DFT results

When Pt on Si's site next to S on Si's site in diamond cubic Si in Fd-3m (charge +1, spin 1/2, about C1 symmetry, nucleus: Si with 4 Si at 2.35 to 2.37 Å, 5.97 Å from the atom with the most spin) is calculated with HSE (remark: the isotropic part lacks core polarization), the weakest principal silicon-29 hyperfine coupling is -17.3 MHz, the ²⁹Si principal hyperfine coupling constant (intermediate in magnitude) is -17.8 MHz and the largest-magnitude principal value of the ²⁹Si hyperfine tensor is -26.9 MHz. We ran HSE on C on O's site next to interstitial Na in α-quartz SiO2 in P3221 (charge 0, spin 1/2, about C1 symmetry, nucleus: Si with 3 O at 1.61 to 1.64 Å and 1 C at 1.82 Å, 1.82 Å from the atom with the most spin) (remark: the isotropic part lacks core polarization) and found that its weakest principal silicon-29 hyperfine coupling is 40.4 MHz, its ²⁹Si principal hyperfine coupling constant (intermediate in magnitude) is 44.3 MHz and its largest-magnitude principal value of the ²⁹Si hyperfine tensor is 45.6 MHz. We ran HSE on a pair made of B incorporated on the C sublattice and vanadium incorporated on the Si sublattice in 4H-SiC in P6₃mc (4H polytype, charge -1, spin 1/2, on the quasi-cubic site of C and the quasi-cubic site of Si, about Cs symmetry, nucleus: Si with 4 C at 1.85 to 1.89 Å, 3.1 Å from the atom with the most spin, mean of 2 alike) (remark: a mean over unlike nuclei or directions; sensitive to the k-mesh; the isotropic part lacks core polarization) and found that its weakest principal silicon-29 hyperfine coupling is -25.0 MHz, its ²⁹Si principal hyperfine coupling constant (intermediate in magnitude) is -25.5 MHz and its largest-magnitude principal value of the ²⁹Si hyperfine tensor is -30.1 MHz.